Calculations on 3R-MoSe2 with LDA yield a direction-averaged hole mass mh (harmonic mean) of 0.913 m_e. When MoSe2 (phase not stated) is measured, the hole mass is 0.75 m_e (monolayer, spin-resolved, heavier of two spin-split valence bands).
Calculations on Li2W2O7 in P-1 (-1% biaxial strain in the (001) plane) with r2SCAN (remark: doubtful) yield a direction-averaged hole mass mh (harmonic mean) of 5.325 m_e.
With GLLB-SC, we obtain for GeTe in P63/mmc, No. 194 (using the SnTe cell parameters) (remark: doubtful) a direction-averaged hole mass mh (harmonic mean) of 0.212 m_e. Experiment gives GeTe (R3m) a hole mass of 0.3 m_e (2e+20 carriers per cm³, density-of-states).
Calculations on In2Ga2AlN5 in R3m with RPBE yield a direction-averaged hole mass mh (harmonic mean) of 0.351 m_e.
With revPBE+D3(BJ), we obtain for Li4PCl in R-3m, No. 166 ((0001) in-plane biaxial strain of +1%) (remark: doubtful) a direction-averaged hole mass mh (harmonic mean) of 0.533 m_e.
With r2SCAN, we obtain for Th2N2BrCl in P21/m, No. 11 ((001) in-plane biaxial strain of -1.5%) (remark: doubtful) a direction-averaged hole mass mh (harmonic mean) of 1.150 m_e.
Calculations on ScGaAl2N4 in Pm, No. 6 with PBE (remark: doubtful) yield a direction-averaged hole mass mh (harmonic mean) of 1.550 m_e.
Calculations on Sb2FeGaO6 in R3, No. 146 (biaxially strained by -3% in the (0001) plane, cell otherwise fixed) with PBEsol (remark: doubtful: the k-points may have missed a band edge, or a crossing of bands) yield a direction-averaged hole mass mh (harmonic mean) of 2.388 m_e.
Calculations on SnGe2Si2 in Cm with optB86b-vdW (remark: doubtful: the gap is so narrow that the bands may be inverted) yield a direction-averaged hole mass mh (harmonic mean) of 0.088 m_e.
Calculations on SrCeO3 in P3m1, No. 156 with PBE yield a direction-averaged hole mass mh (harmonic mean) of 3.159 m_e.
With PBEsol, we obtain for MgSnAl4O8 in C2/m, No. 12 (remark: doubtful) a direction-averaged hole mass mh (harmonic mean) of 1.298 m_e.
Calculations on Sc2TiFeO6 in Amm2, No. 38 with PBE (remark: doubtful) yield a direction-averaged hole mass mh (harmonic mean) of 3.871 m_e.
Calculations on Al6PAs3Sb2 in P3m1, No. 156 (biaxially strained by +1.6% in the (10-10) plane, cell otherwise fixed) with PBE (remark: doubtful: the gap is so narrow that the bands may be inverted) yield a direction-averaged hole mass mh (harmonic mean) of 0.237 m_e.
Calculations on baddeleyite-type NbNO ((001) in-plane biaxial strain of -1.5%) with PBE (remark: doubtful) yield a direction-averaged hole mass mh (harmonic mean) of 1.382 m_e.
Calculations on a sheet of In3GaSe3S (-2.4% biaxial strain in its plane) with LDA yield a direction-averaged hole mass mh (harmonic mean) of 0.270 m_e, a strain energy per atom of 10.35 meV per atom and an average in-plane stress (tensile positive) of -2.198 N/m.
Calculations on Cu2ScAlO4 in C2/m, No. 12 (using the Cu2InAlO4 cell parameters) with PBEsol (remark: doubtful) yield a direction-averaged hole mass mh (harmonic mean) of 1.482 m_e.
With PBEsol, we obtain for CsCdI2Br in Fmmm, No. 69 (remark: doubtful) a direction-averaged hole mass mh (harmonic mean) of 1.177 m_e.
With LAK, we obtain for Ga3PAs2 in P63mc, No. 186 ((10-10) in-plane biaxial strain of -0.8%) a direction-averaged hole mass mh (harmonic mean) of 0.226 m_e.
Calculations on Sn3N4 in P31c, No. 159 with PBEsol (remark: doubtful) yield a direction-averaged hole mass mh (harmonic mean) of 1.469 m_e.
Calculations on SrPdF4 in I4/mcm, No. 140 with revPBE (remark: doubtful) yield a direction-averaged hole mass mh (harmonic mean) of 6.364 m_e.
With LAK, we obtain for Pb2ZrTiO6 in P4/mmm, No. 123 (under 5 GPa) a direction-averaged hole mass mh (harmonic mean) of 0.501 m_e.
With PBEsol, we obtain for Sr2ScNbO6 in P4/mmm, No. 123 (remark: doubtful) a direction-averaged hole mass mh (harmonic mean) of 1.399 m_e.
Calculations on BaSrZr2O6 in Pmm2, No. 25 with revTPSS (remark: doubtful) yield a direction-averaged hole mass mh (harmonic mean) of 1.293 m_e.
Calculations on ordered Ga0.5Al0.5N in P3m1, No. 156 (biaxially strained by +2.4% in the (0001) plane, cell otherwise fixed) with PBEsol yield a direction-averaged hole mass mh (harmonic mean) of 0.536 m_e, a strain energy per atom of 18.10 meV per atom and an average in-plane stress (tensile positive) of 10.69 GPa.
Calculations on Pb2Ge3C5 in C2 with PBE yield a direction-averaged hole mass mh (harmonic mean) of 0.227 m_e.
Calculations on Ba2InNbO6 in P4/mmm (-0.5% biaxial strain in the (001) plane) with PBE (remark: doubtful: the gap is so narrow that the bands may be inverted) yield a direction-averaged hole mass mh (harmonic mean) of 0.628 m_e.
With rev-vdW-DF2, we obtain for Hf3ZrS5Se3 in Cm, No. 8 a direction-averaged hole mass mh (harmonic mean) of 0.283 m_e.
Calculations on rutile TiO2 with PBEsol yield a direction-averaged hole mass mh (harmonic mean) of 2.947 m_e. As measured, TiO2 (anatase, I41/amd) has a hole mass of 0.8 m_e (298 K).
With LDA+U, we obtain for a 2D sheet of HgSnBr6 (remark: doubtful) a direction-averaged hole mass mh (harmonic mean) of 1.199 m_e.
Calculations on KLaSn2O6 in P4/mmm, No. 123 with PBE (remark: doubtful) yield a direction-averaged hole mass mh (harmonic mean) of 2.000 m_e.
With PBEsol, we obtain for CdZrO3 in R3c, No. 161 ((10-10) in-plane biaxial strain of -0.5%) a direction-averaged hole mass mh (harmonic mean) of 2.336 m_e, a strain energy per atom of 0.559 meV per atom and an average in-plane stress (tensile positive) of -1.188 GPa.
With r2SCAN, we obtain for Cs2GeSnBr2Cl4 in I4/mmm, No. 139 a direction-averaged hole mass mh (harmonic mean) of 0.079 m_e.